DFT results

The etch step (*O)2SiF2 + CF4(g) → (*O)SiF3 + *OCF3 (CF4 breaking the Si-O back bond; once the site has reacted with 1 HF) on F-terminated α-cristobalite SiO₂(101) (4.9 F nm⁻²) (1.63 nm² cell) was studied in r2SCAN+rVV10, where its Si-F distance at the transition state (a bond that the reaction forms) equals 1.69 Å, its O-C distance at the transition state (a bond that the reaction forms) equals 2.39 Å, its F-C distance at the transition state (a bond that the reaction breaks) equals 2.31 Å and its Si-O distance at the transition state (a bond that the reaction breaks) equals 1.75 Å.

The reaction N-GaMe2* + NH2 → N-GaMe(CH2)* + NH3 (hydrogen abstraction by a radical; following N-H* + GaMe3 → N-GaMe2* + CH4; the grafted Ga is bonded to one N and one NH2 of the surface) on (101̄0) face of GaN with all outermost Ga singly NH₂-terminated and all outermost N singly H-terminated (0.99 nm² cell) was studied in rev-vdW-DF2//r2SCAN+rVV10 (remark: not checked against measurements; no other adsorption site was searched), where its adsorption energy before reaction (negative if bound) equals -0.22 eV.

Within HSE06 (partly with r2SCAN force constants) + T-matrix and Boltzmann transport, As on O's site in β-Ga2O3 (space group C2/m) (threefold (two tetrahedral Ga neighbors) O site, charge +1, no free-carrier scattering, 1e20 defects/cm³, averaged over directions) (remark: the same calculation in r2SCAN missed its lab check on dopants that give free carriers; the defect's scattering is probably a little low) is found to have a lattice thermal conductivity at 300 K (free paths limited by boundaries to 20 nm) of 4.64 W/(m K), a lattice thermal conductivity at 300 K (free paths limited by boundaries to 100 nm) of 6.94 W/(m K) and a lattice thermal conductivity at 300 K (free paths limited by boundaries to 1000 nm) of 10.2 W/(m K).

Within PBE0-D3(BJ)//ωB97X-D3(BJ), gaseous SnMe(NH2) (name: amido(methyl)tin) (remark: not checked against measurements) is found to have a vertical ionization energy of 8.20 eV, an adiabatic ionization energy of 7.91 eV, a vertical electron affinity of 0.16 eV, an adiabatic electron affinity of 0.38 eV and an anion vertical detachment energy of 0.55 eV.

Within ωB97M-V//ωB97X-D3(BJ), gaseous Cr(acac)2⁻ (anion of: bis(acetylacetonato)chromium) (remark: spin-contaminated) is found to have a ground-state spin multiplicity of 4.

The etch step *Al + *NH2 + HF(g) + NH3(g) → *Al-F + NH3(g) + NH3(g) (HF turning NH2 into NH3, with NH3 as the proton's relay) on NH₂/NH₃-terminated AlN(0001) (3:1 ratio, all topmost Al sites occupied) (1.00 nm² cell) was studied in RPBE//r2SCAN+rVV10 (remark: not checked against measurements; the polar slab has an unscreened field), where its co-adsorption energy of both molecules before reaction (negative if bound) equals -0.55 eV, its reaction energy (from the separated reactants to the separated products) equals -1.95 eV and its reaction energy (from the separated reactants to the adsorbed products, before desorption) equals 1.38 eV.

Within HSE06, interstitial H near the interface of nitrided SiO2 on 4H-SiC(11-20) (3.8 Å into the amorphous SiO2 from interface 2, bonded to 1 N at charge +1, bonded to 1 Si at charge -1) (remark: one site in one model; a metastable level; this method missed its lab check) is found to have a transition level above valence band of 4H-SiC (0/-1) of 1.18 eV, a transition level below conduction band of 4H-SiC (0/-1) of 1.96 eV, a transition level above valence band of amorphous SiO2 (0/-1) of 3.75 eV and a transition level below conduction band of amorphous SiO2 (0/-1) of 3.72 eV.

Al in place of Hf in a stack of (010) monoclinic HfO₂ between (110) Mo electrodes (2.9 Å from the electrode's outer plane at interface 1, at a site bonded to 1 Mo + 5 O, 9.4×10¹³ per cm²) was studied in HSE06 (remark: one site in one model; includes another atom's leaving its site; a hybrid's energy for a metal is a doubtful reference; not checked against measurements), where its formation energy at the electrode's Fermi level (against fcc Al and hcp Hf) equals 1.36 eV.